DFT results

an O vacancy near the interface of HfO2 on Ga-terminated GaAs(001), 0.1 Å into the GaAs from interface 1, the upper cation-terminated (001) face of GaAs against HfO2, total charge 0, reaction: the O vacancy + H2 → 2 H on its cations by HSE06 hybrid DFT (remark: one path at one site in one model; not checked against measurements) → energy of the initial state relative to the neutral site alone and H2 in the gas 0.44 eV, energy of the transition state relative to the neutral site alone and H2 in the gas 1.95 eV
an O vacancy near the interface of HfO2/SiO2 on Si0.75Ge0.25(001) strained to Si, 0.3 Å into the Si0.75Ge0.25 from interface 1, the upper (001) face of Si0.75Ge0.25 against SiO2, total charge 0, reaction: Si-Si + H2 → Si-H + H-Si by r²SCAN+rVV10 (remark: one path at one site in one model; not checked against measurements) → energy of the initial state relative to the neutral site alone and H2 in the gas -0.35 eV, energy of the transition state relative to the neutral site alone and H2 in the gas 2.02 eV, energy of the final state relative to the neutral site alone and H2 in the gas 0.48 eV
normal Ga-O bond in the near-interface region of HfO₂ on GaN(0001), 0.0 Å into the GaN from interface 1, the Ga face, (0001), of GaN against HfO2, total charge 0, reaction: among the atoms of Ga-O + H2, a step that breaks O-Hf, O-Hf, Hf-O, Hf-O, Hf-H, Hf-O, O-Hf and H-H and forms O-H, O-Hf, Hf-O, O-Hf, Hf-O, Hf-O, Hf-H and Hf-O by r2SCAN meta-GGA (remark: one path at one site in one model; may include a change elsewhere in the stack; not checked against measurements) → energy of the initial state relative to the neutral site alone and H2 in the gas 0.98 eV, energy of the final state relative to the neutral site alone and H2 in the gas 0.88 eV
O vacancy near the interface of orthorhombic Hf₀.₅Zr₀.₅O₂(100) on amorphous Al₂O₃, 2.1 Å into the orthorhombic Hf0.5Zr0.5O2 from interface 1, total charge 0, reaction: among the atoms of the O vacancy + H2, a step that breaks Zr-H, Hf-H and Al-O and forms Zr-H, Hf-O and O-H by r²SCAN+rVV10 (remark: one path at one site in one model; not checked against measurements) → energy of the initial state relative to the neutral site alone and H2 in the gas -0.97 eV
V_O near the a-SiO₂/1L-MoS₂ interface, 3.2 Å into the amorphous SiO2 from interface 1, total charge 0, reaction: Si-Si + H2 → Si-H + H-Si by RPBE (remark: one path at one site in one model; may include a change elsewhere in the stack; not checked against measurements) → energy of the initial state relative to the neutral site alone and H2 in the gas 0.11 eV, energy of the transition state relative to the neutral site alone and H2 in the gas 2.48 eV, energy of the final state relative to the neutral site alone and H2 in the gas -0.42 eV
a regular In-O bond near the interface of Al2O3 on cation-terminated In0.5Ga0.5As(001), 0.5 Å into the amorphous Al2O3 from interface 1, the upper cation-terminated (001) face of In0.5Ga0.5As against Al2O3, total charge 0, reaction: among the atoms of In-O + H2, a step that breaks As-In, As-In, Ga-O, In-O and H-H and forms In-O, In-O, Ga-H and O-H by r²SCAN+rVV10 (remark: one path at one site in one model; not checked against measurements) → energy of the initial state relative to the neutral site alone and H2 in the gas 0.41 eV
an O vacancy near the interface of Al-doped HfO2/SiO2 on Si(001), 2.3 Å into the amorphous SiO2 from interface 2, the first interface of SiO2 with HfO2, total charge 0, reaction: Si-Si + H2 → Si-H + H-Si by r2SCAN meta-GGA (remark: one path at one site in one model; not checked against measurements) → energy of the initial state relative to the neutral site alone and H2 in the gas 0.09 eV, energy of the transition state relative to the neutral site alone and H2 in the gas 1.91 eV, energy of the final state relative to the neutral site alone and H2 in the gas -0.82 eV
an O vacancy near the interface of SiO2 on the polar faces of 4H-SiC (model 3), 0.6 Å into the amorphous SiO2 from interface 1, the Si face, (0001), of 4H-SiC against SiO2, total charge 0, reaction: Si-Si + H2 → Si-H + H-Si by HISS (remark: one path at one site in one model; not checked against measurements) → energy of the initial state relative to the neutral site alone and H2 in the gas 0.00 eV, energy of the transition state relative to the neutral site alone and H2 in the gas 2.80 eV, energy of the final state relative to the neutral site alone and H2 in the gas 1.25 eV
V_O near the HfO₂/Si(001) interface, 1.1 Å into the amorphous HfO2 from interface 1, the upper (001) face of Si against HfO2, total charge 0, reaction: the O vacancy + H2 → 2 H on its cations by RPBE (remark: one path at one site in one model; the bonds that change differ from those named; the reactants have a lower arrangement; not checked against measurements) → energy of the initial state relative to the neutral site alone and H2 in the gas 0.76 eV
oxygen vacancy near the a-SiO₂/a-InGaZnO₄ interface (model 2), 0.5 Å into the amorphous InGaZnO4 from interface 2, total charge 0, reaction: the O vacancy + H2 → 2 H on its cations by HSE06 hybrid DFT (remark: one path at one site in one model; not checked against measurements) → energy of the initial state relative to the neutral site alone and H2 in the gas 0.44 eV, energy of the transition state relative to the neutral site alone and H2 in the gas 1.66 eV, energy of the final state relative to the neutral site alone and H2 in the gas -0.49 eV
a regular Si-O bond near the interface of amorphous HfO2 on amorphous SiO2 (model 2), 0.7 Å into the amorphous SiO2 from interface 1, total charge 0, reaction: Si-O + H2 → Si-H + H-O by HSE06 hybrid DFT (remark: one path at one site in one model; not checked against measurements) → energy of the initial state relative to the neutral site alone and H2 in the gas -0.01 eV, energy of the transition state relative to the neutral site alone and H2 in the gas 2.68 eV, energy of the final state relative to the neutral site alone and H2 in the gas 1.99 eV